Task: estimate the DFT-r2SCAN result for Heusler SnMnNi2 (#225).
Answer: density 8.86 g/cm³, energy above competing phases 11 meV/atom, cohesive energy 4.19 eV/atom and states at Fermi level 0.50 per eV per atom